Simulation summary

Crystal & Space group & System & Theory & Remark & Result \\
\hline
SmMg2H7 & P41212 & (101) surface, ending in half a plane of H over MgH2 (out of Mg2H3), Mg2H2 (out of Mg2H3) and Mg, from the bulk band edges & r2SCAN & 4f levels left out & electron affinity χ 2.04 eV \\
Cs2KRh(CN)6 & P21/c & (001) surface, ending in N over half a plane of Cs and C & r2SCAN & - & shift of the outer N atoms toward the vacuum, relative to the slab midplane 0.02 Å \\
Cu4Zr3Si4 & Immm & V(Si)^{×} center, site 4i at 0 0 0.22, Si-rich & r2SCAN & - & defect formation energy without geometry optimisation 2.49 eV; change in net magnetic moment 0.0 μB \\
C8H7NdO9 & P-1 & (011) surface, ending in H over half a plane of H and O, from the bulk band edges & r2SCAN+rVV10 & 4f levels left out & electron affinity χ 1.82 eV \\
barite (BaSO4) & - & O(i) center & r2SCAN with HSE06 band edges & - & number of unpaired electrons in the +2 charge state 0.00; number of unpaired electrons in the +1 charge state 1; number of unpaired electrons in the 0 charge state 0.00; number of unpaired electrons in the -1 charge state 1; number of unpaired electrons in the -2 charge state 0.00 \\
CuY3GeSe7 & P63 & Al(Ge) center & r2SCAN with HSE06 band edges & - & (−1/0) level relative to the valence band maximum 0.04 eV; (−1/0) level's depth below the conduction band minimum 2.02 eV \\
Ga4Se3S & P63mc & V(Se) center, site 2a at 0 0 0.36 & r2SCAN+rVV10 with HSE06 band edges & - & number of unpaired electrons in the 0 charge state 0.00; number of unpaired electrons in the -1 charge state 1; number of unpaired electrons in the -2 charge state 0.00 \\
LaPtI & P-3m1 & - & r2SCAN+rVV10 & - & calculated Eg (1L) 1.40 eV; calculated lowest single-layer direct bandgap 1.45 eV; calculated monolayer bandgap with SOC 1.32 eV \\
C6H8MnO4 & C2/c & (31-1) surface, ending in H (out of HCO) over O (out of H2O), H, H (out of HC), C (out of HC), 2 H (out of H2O), C, H, CO (out of HCO) and MnHC2 & r2SCAN+rVV10 & - & γ_surf 0.32 J/m2 \\
MgB7(110) surface & Imma & outermost layer a half layer of B, subsurface Mg, from the bulk band edges & HSE06 & - & valence band maximum below the vacuum level 4.80 eV \\
SbSiTe3 & R-3 & O(Te) center, in the growth that favours it most & r2SCAN+rVV10 with HSE06 band edges & - & formation energy ΔEf with the Fermi level at the center of the bandgap 2.38 eV \\
Cd3SiO5(101) surface & P4/nmm & outermost layer a half layer of Cd, subsurface 2 O, from the bulk band edges & r2SCAN & - & electron affinity χ 4.74 eV \\